Calculated properties

Hf5FeS6 (P-31m) by HSE06 (remark: not the ground state) → density of electronic states g(E) within roughly 0.4 eV on either side of the Fermi level 0.279 states/eV per atom, spin polarization P close to the Fermi level 10.14 %, maximum site-projected spin moment 3.272 μ_B
tetragonal yttrium dicarbide (No. 139), +2% biaxial (001) strain at constant perpendicular cell length by r²SCAN → density of electronic states g(E) within roughly 0.2 eV on either side of the Fermi level 0.252 states/eV per atom, average vF 9.440 10⁵ m/s, strain energy 8.740 meV atom⁻¹, mean biaxial stress (tension positive) 4.768 GPa
Ta2Nb2As5P3 (No. 1) by rev-vdW-DF2 (remark: doubtful: it includes the strain energy of another functional's geometry) → ΔE_mix vs. Cm TaNbAs4 and Cm TaNbP4 21.94 meV atom⁻¹
GaIn4P2As3 (No. 44) by SevenNet-l3i5+D3(BJ) (machine-learned potential) → cell volume per atom 26.2 Å³/atom
V5Pd (No. 65) by HSE06 → cell volume per atom 13.3 Å³/atom
YSc2GaN4 (No. 6) by LDA → theoretical minimum direct band gap 1.736 eV
Si3Ge7 (No. 160), (0001) in-plane biaxial strain of -2% by GAM → strain energy 11.19 meV atom⁻¹, mean biaxial stress (tension positive) -3.683 GPa
NbRe4 (No. 139) by PBEsol → ρλ perpendicular to the c-axis 4.878 10⁻¹⁶ Ω m², c-axis resistivity–mean free path product 6.919 10⁻¹⁶ Ω m², Poisson's ratio νH in the Hill approximation 0.327, polycrystalline longitudinal elastic wave velocity vl 5.294 km/s, transverse sound velocity vt of the polycrystalline aggregate 2.686 km/s, elastic Debye temperature θD 362.2 K [measured: Nb0.2Re0.8 (alloy, α-Mn type, I-43m): Debye temperature 316 K (0 K)]
BaTiP2 (No. 166), lattice fixed to that of BaZrP2 by PBEsol+DMFT → largest long-lived d-shell local moment in the paramagnetic state 0.061 μ_B, max. instantaneous d moment 1.461 μ_B, quasiparticle mass renormalization 1.070
BeTe (Fm-3m) by PBEsol → formation energy 0.09 eV/atom
CsRb2Na3As2 (No. 166) by r²SCAN → theoretical E_gap 0.57 eV
LiMgZrAu (No. 216) by PBEsol → cell volume per atom 17.5 Å³/atom
ZnV2Ga4 (No. 139) by PBEsol+DMFT → largest long-lived d-shell local moment in the paramagnetic state 0.502 μ_B, max. instantaneous d moment 1.965 μ_B, quasiparticle mass renormalization 1.506
Sr3Ca3SiS8 (No. 166) by PBEsol → elastic stiffness coefficient c13 34.64 GPa, elastic stiffness coefficient c33 98.75 GPa, elastic stiffness coefficient c44 39.92 GPa, Poisson's ratio νH in the Hill approximation 0.239, polycrystalline longitudinal elastic wave velocity vl 5.778 km/s, transverse sound velocity vt of the polycrystalline aggregate 3.385 km/s
Hf2SiB6 (No. 191) by HSE06 → formation energy -0.39 eV/atom
BaSrAuO2I (No. 12) by MACE-MPA-0 (machine-learned potential) → bulk modulus K 41 GPa
Zn2Cd2STe3 (No. 5) by HSEsol+SOC → theoretical E_gap 1.53 eV
Sn2GeSi9 (No. 156), uniaxially strained by -1.2% along [0001] by r²SCAN → density of electronic states g(E) within roughly 0.4 eV on either side of the Fermi level 0.090 states/eV per atom, strain energy 1.860 meV atom⁻¹, uniaxial normal stress (compression negative) -2.236 GPa
ZrTaN (No. 129) by r2SCAN+SOC → density of electronic states g(E) within roughly 0.4 eV on either side of the Fermi level 0.418 states/eV per atom
Hf2SSe3 (No. 6) by rVV10 → formation energy -1.38 eV/atom
Hf2ZrSe4Te2 (No. 156) by HSE06+D3(BJ) (remark: doubtful: it includes the strain energy of another functional's geometry) → formation energy -1.34 eV/atom
HgCd3O4 (Pmmm), +1.5% uniaxial strain along [010] by r²SCAN → strain energy 0.852 meV atom⁻¹, uniaxial normal stress (compression negative) 1.449 GPa
MnCdSe2 (No. 166) by optPBE-vdW → formation energy -0.33 eV/atom
NiSiO3 (R-3), on the lattice of NiGeO3 by r²SCAN → lowest optical-branch frequency at the BZ center (negative for an imaginary mode) 164.7 1/cm
Ba2Ca2ZnCdS6 (Amm2) by r²SCAN → CBM effective mass 0.49 m₀
Zr4RuPd (No. 123) by HSE12s → density of electronic states g(E) within roughly 0.2 eV on either side of the Fermi level 0.675 states/eV per atom
InGa2AlSb2As2 (No. 8), uniaxially strained by -3% along [001] by PBE0+SOC → cell volume per atom 26.8 Å³/atom
Sc2In2GaN5 (No. 166) by GW (G0W0 from r2SCAN) → theoretical E_gap 2.57 eV
KLiZnSe2 (No. 119) by SOGGA → elastic stiffness coefficient c13 14.36 GPa, elastic stiffness coefficient c33 47.24 GPa, elastic stiffness coefficient c44 10.23 GPa, Poisson's ratio νH in the Hill approximation 0.266, polycrystalline longitudinal elastic wave velocity vl 3.575 km/s, transverse sound velocity vt of the polycrystalline aggregate 2.018 km/s
Ag2Bi2O2SSe (No. 99) by PBEsol → hole conductivity effective mass (directional harmonic mean) 0.378 m₀
Sn5S2SeTe2 (No. 12) by r²SCAN (remark: without LO-TO splitting) → top zone-centre optical mode 173 1/cm
Mg2LuAs2 (No. 164) by LDA → lowest optical-branch frequency at the BZ center (negative for an imaginary mode) 127.1 1/cm